LaTiPt2Zn [I-4m2] (+2.25% (100) biaxial strain, out-of-plane dimension fixed) was studied in r²SCAN (remark: without LO-TO splitting), where its top zone-centre optical mode equals 208 1/cm. K2Li4BiSb [Pmm2] (-0.75% uniaxial strain along [001]) was studied in HSE, where its a equals 4.802 angstrom, its b equals 7.170 angstrom, its lattice parameter c equals 6.550 angstrom, its density equals 3.215 g/cm³, its average nearest-neighbor distance equals 2.970 angstrom and its shortest K–neighbor distance in the first coordination shell equals 3.489 angstrom.